compound & case & functional & remark & result \\
\hline
missing O atom near the interface of a SiO2 film on Si(110) & 0.1 Å into the Si from interface 1, total charge 0, reaction: Si-Si + H2 → Si-H + H-Si & r2SCAN+rVV10 + transition-state theory with a kT/h prefactor & one path at one site in one model; not checked against measurements & log10 of the forward rate constant (s⁻¹) from the ZPE-corrected barrier at 125 °C -15.3; log10 of the forward rate constant (s⁻¹) from the ZPE-corrected barrier at 400 °C -3.6; log10 of the ZPE-corrected reverse rate constant in s⁻¹ at 125 °C -16.4; log10 of the ZPE-corrected reverse rate constant in s⁻¹ at 400 °C -4.2 \\
near-interface V_O, SiO2 on Si-strained Si0.5Ge0.5(001) & 0.9 Å into the Si0.5Ge0.5 from interface 1, total charge 0, reaction: among the atoms of Si-Si + NH3, a step that breaks N-H and forms Si-H & HISS + transition-state theory with a kT/h prefactor & one path at one site in one model; a more direct path may be much lower; not checked against measurements & log10 of the forward rate constant (s⁻¹) from the ZPE-corrected barrier at 125 °C 10.3; log10 of the forward rate constant (s⁻¹) from the ZPE-corrected barrier at 400 °C 11.6; log10 of the ZPE-corrected reverse rate constant in s⁻¹ at 125 °C 1.4; log10 of the ZPE-corrected reverse rate constant in s⁻¹ at 400 °C 6.3 \\
a Ge dangling bond (backed by three Ge) near the interface of GeO2 on Ge(001) & 0.9 Å into the Ge from interface 1, total charge 0, reaction: Ge-F + H2O → Ge-OH + HF & RPBE + transition-state theory with a kT/h prefactor & one path at one site in one model; HSE06 and r2SCAN have different tops; not checked against measurements & log10 of the forward rate constant (s⁻¹) from the ZPE-corrected barrier at 125 °C 3.0; log10 of the forward rate constant (s⁻¹) from the ZPE-corrected barrier at 400 °C 7.3; log10 of the ZPE-corrected reverse rate constant in s⁻¹ at 125 °C 4.1; log10 of the ZPE-corrected reverse rate constant in s⁻¹ at 400 °C 8.0 \\
regular Si-O bond near the interface of SiO2 on relaxed Si0.25Ge0.75(001) & 2.1 Å into the amorphous SiO2 from interface 1, total charge 0, reaction: among the atoms of Si-O + H2, a step that breaks Si-O and H-H and forms Si-H and O-H & HISS + transition-state theory with a kT/h prefactor & one path at one site in one model; a more direct path may be much lower; not checked against measurements & log10 of the forward rate constant (s⁻¹) from the ZPE-corrected barrier at 125 °C -28.8; log10 of the forward rate constant (s⁻¹) from the ZPE-corrected barrier at 400 °C -11.5; log10 of the ZPE-corrected reverse rate constant in s⁻¹ at 125 °C -2.7; log10 of the ZPE-corrected reverse rate constant in s⁻¹ at 400 °C 3.9 \\
•Ga≡N3 defect near the interface of Si3N4 on polar-face Al0.25Ga0.75N & 0.6 Å into the Al0.25Ga0.75N from interface 1, the metal face, (0001), of Al0.25Ga0.75N against Si3N4, total charge 0, reaction: Ga-H → bare Ga + H on a nearby anion & HISS + transition-state theory with a kT/h prefactor & one path at one site in one model; a route with other bond changes is lower; not checked against measurements & log10 of the forward rate constant (s⁻¹) from the ZPE-corrected barrier at 125 °C -22.2; log10 of the forward rate constant (s⁻¹) from the ZPE-corrected barrier at 400 °C -7.6 \\
O vacancy near the SiO2/4H-SiC interface on the polar basal-plane faces & 5.6 Å into the amorphous SiO2 from interface 2, the C face, (000-1), of 4H-SiC against SiO2, total charge 0, reaction: Si-Si + H2O → Si-OH + H-Si & HISS + transition-state theory with a kT/h prefactor & one path at one site in one model; an end point may not be fully relaxed; not checked against measurements & log10 of the forward rate constant (s⁻¹) from the ZPE-corrected barrier at 125 °C -9.9; log10 of the forward rate constant (s⁻¹) from the ZPE-corrected barrier at 400 °C -0.3; log10 of the ZPE-corrected reverse rate constant in s⁻¹ at 125 °C -27.8; log10 of the ZPE-corrected reverse rate constant in s⁻¹ at 400 °C -10.9 \\
SiO2/Si0.75Ge0.25(001) interface with the Si0.75Ge0.25 strained to Si & Si dangling bond (backed by two Si and one Ge, a model of the Pb1 centre) near the interface, 1.0 Å into the Si0.75Ge0.25 from interface 1, total charge 0, reaction: Si-H → H in one of that atom's back bonds & HSE06 + transition-state theory with a kT/h prefactor & one path at one site in one model; this method missed its lab check & log10 of the forward rate constant (s⁻¹) from the ZPE-corrected barrier at 125 °C -11.5; log10 of the forward rate constant (s⁻¹) from the ZPE-corrected barrier at 400 °C -1.3 \\
Si dangling bond back-bonded to three Si atoms near the HfO2/Si(001) interface & 0.7 Å into the Si from interface 2, the lower (001) face of Si against HfO2, total charge 0, reaction: Si-H → H in one of that atom's back bonds & HSE06 + transition-state theory with a kT/h prefactor & one path at one site in one model; this method missed its lab check & log10 of the forward rate constant (s⁻¹) from the ZPE-corrected barrier at 125 °C -2.9; log10 of the forward rate constant (s⁻¹) from the ZPE-corrected barrier at 400 °C 3.8 \\
an N vacancy near the interface of Si3N4 on Si(001) & 0.5 Å into the Si from interface 2, total charge +1, reaction: among the atoms of the N vacancy + H2, a step that breaks Si-Si and H-H and forms Si-H, Si-H and Si-H & r2SCAN + transition-state theory with a kT/h prefactor & one path at one site in one model; a more direct path may be much lower; not checked against measurements & log10 of the forward rate constant (s⁻¹) from the ZPE-corrected barrier at 125 °C 8.7; log10 of the forward rate constant (s⁻¹) from the ZPE-corrected barrier at 400 °C 10.7; log10 of the ZPE-corrected reverse rate constant in s⁻¹ at 125 °C -5.2; log10 of the ZPE-corrected reverse rate constant in s⁻¹ at 400 °C 2.4 \\
regular Ga-O bond near the interface of an amorphous SiO2 film on β-Ga2O3(-201) & 0.0 Å into the β-Ga2O3 from interface 1, total charge 0, reaction: Ga-O + HF → Ga-F + H-O & HSE06 + transition-state theory with a kT/h prefactor & one path at one site in one model; a route with other bond changes is lower; may include a change elsewhere in the stack; not checked against measurements & log10 of the forward rate constant (s⁻¹) from the ZPE-corrected barrier at 125 °C -2.0; log10 of the forward rate constant (s⁻¹) from the ZPE-corrected barrier at 400 °C 4.3; log10 of the ZPE-corrected reverse rate constant in s⁻¹ at 125 °C 0.3; log10 of the ZPE-corrected reverse rate constant in s⁻¹ at 400 °C 5.7 \\
O vacancy near the o-Hf0.5Zr0.5O2(100)/a-SiO2 interface & 5.9 Å into the orthorhombic Hf0.5Zr0.5O2 from interface 1, total charge +2, reaction: H in the O vacancy + H on a nearby anion → the vacancy + H2 & r2SCAN + transition-state theory with a kT/h prefactor & one path at one site in one model; the reactants have a lower arrangement; not checked against measurements & log10 of the forward rate constant (s⁻¹) from the ZPE-corrected barrier at 125 °C 3.2; log10 of the forward rate constant (s⁻¹) from the ZPE-corrected barrier at 400 °C 7.4 \\